Formula & Space group & System & Functional & Remark & Result \\
\hline
InAlTe3 & Cc & - & GGA-PBEsol & - & bulk modulus B 23 GPa \\
YNi3AuB & P-31m & - & HSE & - & near-Fermi-level density of states (DOS, window half-width ≈ 0.4 eV) 0.334 states/eV per atom \\
CoPt3Ni3(11-20) surface & R3m & thickness t = 6.6 Å & r²SCAN & - & near-Fermi-level density of states (DOS, window half-width ≈ 0.2 eV) 0.966 states/eV per atom; DOS spin polarization near EF -53.49 %; maximum site-projected spin moment 2.173 μB \\
FeSeO4 & Pmn2_1 & - & GW (G0W0@HSE06) & not the ground state & computed highest occupied to lowest unoccupied eigenvalue gap 3.279 eV \\